* wurtzite CdS (P63mc), N on S's site: G0W0 from r²SCAN + r²SCAN+rVV10 relaxation energies (remark: not converged with the cell's size; not checked against measurements) (0/-) acceptor level above the valence band 0.67 eV
* Mo(110), with half a layer of O in threefold hollows (2×1), O atom (in C5O5W; bonded to C; O-C 1.13 Å) of reacted W(CO)6 (split into C5O5W (on Mo and O) and CO (on Mo)), coverage 0.89 per nm²: r²SCAN+rVV10 (remark: other products may be lower) z coordinate relative to the highest non-hydrogen atom of the slab without adsorbate 3.3 angstrom